DFT results

Q: What does BEEF-vdW give for a (010)-oriented surface of intermetallic Ta5Pt (Cmmm) (slab thickness = 20.2 Å)?
A: The workfunction is 4.83 eV.

Task: estimate the HSE06 hybrid DFT result for mercury substituting for silver (Hg(Ag)) in Ag2 P1 Rb1 S2 Se2 (C2) (1 out of 8).
Answer: calculated largest energy gap near the Fermi level 1.060 eV and calculated gap between the highest occupied and lowest unoccupied levels 0.000 eV

Task: estimate the r²SCAN+D3(BJ) result for Ta substituting for W (next to 6 S) in W3VS7Te (P1) (1 in 6).
Answer: density of states N(E) averaged over approximately EF ± 0.4 eV 0.373 states/eV per atom

Q: What does HSEsol give for the (11-20) surface of GaPbIO6 (P312) (7.8 Å film)?
A: The calculated band-gap energy is 3.44 eV.

Q: What does SOGGA give for cesium copper fluoride (CsCuF3) (P4/mbm)?
A: The net magnetization is 0.04 μ_B/atom.

Task: estimate the DFT (PBEsol) result for intermetallic Ni2AgCuAl6 (P3m1).
Answer: density of states N(E) averaged over approximately EF ± 0.2 eV 0.199 states/eV per atom, G_VRH 75.86 GPa, VRH-averaged elastic modulus E 189.1 GPa, single-crystal elastic constant C11 215.4 GPa, single-crystal elastic constant C12 84.81 GPa and single-crystal elastic constant C13 63.74 GPa

Q: What does HSE06 hybrid DFT give for a (100)-oriented surface of intermetallic AgInBi (Immm) (slab thickness = 8.3 Å) (remark: doubtful)?
A: The density of states N(E) averaged over approximately EF ± 0.2 eV is 0.349 states/eV per atom.

Q: What does HSE06 hybrid DFT give for a (10-10)-oriented surface of intermetallic CoAuCuSn3 (P-3m1) (slab thickness = 10.6 Å)?
A: The workfunction is 4.39 eV.

Task: estimate the MS1 result for a (100)-oriented surface of Ruddlesden-Popper barium orthostannate (slab thickness = 6.2 Å) (remark: doubtful: it includes the strain energy of another functional's geometry).
Answer: specific surface energy 0.91 J m⁻²

Q: What does Stillinger-Weber (force field) give for Cd4 S1 Te4 Zn1 (R3m)?
A: The volume is 30.8 A^3/atom.

Q: What does DFT (PBEsol) give for a neutral V vacancy in AgVF6 (P42/mcm) (32-atom cell, from the pure elements)?
A: The ΔEf is 15.62 eV.

Q: What does DFT (PBEsol) give for RbCuCl3 (I4/mmm)?
A: The calculated largest energy gap near the Fermi level is 2.427 eV and the calculated gap between the highest occupied and lowest unoccupied levels is 0.000 eV.

Task: estimate the DFT (PBEsol) result for a (010)-oriented slab of palladium telluride (Pd3Te2) (~11 Å thick, outermost Te replaced by S).
Answer: calculated band-gap energy 0.00 eV

Q: What does optB88-vdW give for a neutral Zr vacancy in Hf2ZrS4Te2 (P3m1) (36-atom cell)?
A: The density of states N(E) averaged over approximately EF ± 0.4 eV is 0.236 states/eV per atom.

Task: estimate the DFT-LDA result for W3VS4Se4 (P3m1).
Answer: density of states N(E) averaged over approximately EF ± 0.4 eV 0.230 states/eV per atom, spin polarization near the Fermi level -4.17 % and largest atomic spin magnetic moment 0.458 Bohr magnetons

Q: What does r²SCAN+rVV10 give for the (100) surface of RuNi4Al5 (C2/m) (11.8 Å film) (remark: doubtful: it includes the strain energy of another functional's geometry)?
A: The specific surface energy is 2.34 J m⁻².

Q: What does MACE-MPA-0 (machine-learned potential) give for a (001)-oriented surface of intermetallic NbNi2 (I4/mmm) (slab thickness = 3.9 Å)?
A: The specific surface energy is 2.40 J m⁻².

Task: estimate the vdW-DF2 result for titanium substituting for scandium (Ti(Sc)) (next to 5 Cl and 1 Co) in scandium cobalt chloride (Sc7CoCl12) (R-3) (1 out of 14).
Answer: calculated gap between the highest occupied and lowest unoccupied levels 0.184 eV

Q: What does r²SCAN+rVV10 give for a (100)-oriented surface of B2 Ba2 Co1 O6 (C2/m) (slab thickness = 12.5 Å) (remark: not the ground state)?
A: The largest atomic spin magnetic moment is 2.663 Bohr magnetons.

Q: What does rev-vdW-DF2 give for a sheet of GeP (P-3m1) (2 layers)?
A: The mean NN distance is 2.364 Å, the thickness between the outermost atoms is 11.90 Å and the mean interlayer spacing ⟨d⟩ is 7.310 Å.

Q: What does DFT (PBEsol) give for the (110) surface of MgCo5Ga4 (P4/mmm) (8.1 Å film)?
A: The specific surface energy is 1.81 J m⁻².

Q: What does DFT (PBEsol) give for intermetallic CaLa2Zn3 (P4/mmm)?
A: The bulk modulus B0 is 45 GPa.

Task: estimate the r2SCAN meta-GGA result for a (010)-oriented surface of tungsten molybdenum germanide (WMo2Ge6) (Immm) (slab thickness = 4.1 Å).
Answer: workfunction 4.60 eV

Q: What does vdW-DF2 give for a (100)-oriented surface of Ag2 Se1 Te2 (C2/m) (slab thickness = 6.9 Å)?
A: The workfunction is 4.68 eV.

Task: estimate the r2SCAN meta-GGA result for the (010) surface of NiAgSe3 (C2/m) (11.6 Å film).
Answer: density of states N(E) averaged over approximately EF ± 0.2 eV 0.670 states/eV per atom

Q: What does r2SCAN meta-GGA give for La substituting for Sr in Sr2Pd6BSi (R-3m) (1 in 8)?
A: The lattice parameter a is 5.907 Å, the cell length c is 17.95 Å, the mean dopant-site bond length (CN = 22) is 3.515 Å and the ΔV_atom/V_atom is -0.050 %.

Q: What does HSE06 hybrid DFT give for a neutral He interstitial in La2MoO6 (P21/c) (36-atom cell)?
A: The maximum change in position of a host atom is 0.061 Å.

Task: estimate the DFT-LDA result for a two-dimensional (2D) nanosheet of hafnium zirconium tin sulfide (Hf2ZrSnS8) (C2/m) (2L).
Answer: ionization potential 6.58 eV

Task: estimate the vdW-DF-C09 result for intermetallic W3Ir (Pm-3n).
Answer: density of states N(E) averaged over approximately EF ± 0.4 eV 0.971 states/eV per atom

Q: What does DD-RSH-CAM give for Cd1 I4 S8 Sb6 (P-1) (remark: doubtful: this method may have relaxed the cell to another structure than the given one)?
A: The calculated largest energy gap near the Fermi level is 2.021 eV and the calculated gap between the highest occupied and lowest unoccupied levels is 2.021 eV.

Task: estimate the GAM result for a (100)-oriented surface of intermetallic WRuNi2 (I-4m2) (slab thickness = 5.5 Å) (remark: doubtful: it includes the strain energy of another functional's geometry).
Answer: specific surface energy 3.07 J m⁻²

Q: What does DFT (PBEsol) give for Li substituting for Zr in ZrSiO4 (I41/amd) (1 in 6)?
A: The calculated largest energy gap near the Fermi level is 4.434 eV and the calculated gap between the highest occupied and lowest unoccupied levels is 0.000 eV.
When undoped ZrSiO4 (body-centred tetragonal, I41/amd) is measured, the band gap is 6.5 eV (approximate).